Calculated properties

[PBE+D3(BJ)] rhombohedral Al2AsSb (R3m), +4.5% shear deformation between [1-100] and [0001]: strain energy E_s = 4.886 meV atom⁻¹, τ_shear = 1.320 GPa
[PBEsol] monoclinic Ge2Sb2SeTe4 (Cm): atomic volume = 29.1 Å³ per atom
[PBEsol] monoclinic Nb2WCN2 (Pm): near-Fermi-level density of states (DOS, window half-width ≈ 0.2 eV) = 0.188 states/eV per atom
[PBE] trigonal HfZrVSe6 (P3m1): calculated energy band gap = 0.00 eV
[PBE0] rhombohedral MoSTe (R3m), biaxial ε_∥ = +3%, (0001) plane: calculated energy band gap = 1.25 eV
[r2SCAN+rVV10] tetragonal Co4HfZrSi4 (P4/mmm), +3.6% axial strain in the [110] direction: calculated energy band gap = 0.00 eV
[PET-OMat-S+D3(BJ) (machine-learned potential)] Mo2SSe3 (P-6m2): total energy with respect to the P3m1-ordered phase = 2.318 meV atom⁻¹
[GFN1-xTB (tight binding)] NbSeS, two-dimensional crystal: near-Fermi-level density of states (DOS, window half-width ≈ 0.2 eV) = 1.533 states/eV per atom
[PBEsol] antiperovskite Ca3NSb: directional harmonic mean hole mass ⟨1/m_h*⟩⁻¹ = 0.138 m₀, G_H = 53.10 GPa, E_VRH = 124.1 GPa, elastic constant C11 = 135.0 GPa, elastic constant C12 = 25.97 GPa
[GFN1-xTB (tight binding)] GeSi2 (P-3m1), -2% biaxial strain in the (0001) plane: atomic volume = 22.1 Å³ per atom
[PET-MAD-S 1.6 (machine-learned potential)] monoclinic GeHf5N8 (Pm): G_H = 40.62 GPa, E_VRH = 109.4 GPa, Poisson's ratio (Hill) = 0.346, polycrystalline P-wave velocity = 4.536 km s⁻¹, polycrystalline shear wave velocity = 2.200 km s⁻¹, Debye temperature from elastic wave velocities = 297.0 K
[LDA] monoclinic SnGeTe2 (C2/m), C2/m-type ordering (remark: doubtful: it includes the strain energy of another functional's geometry): ΔE_f = -0.17 eV/atom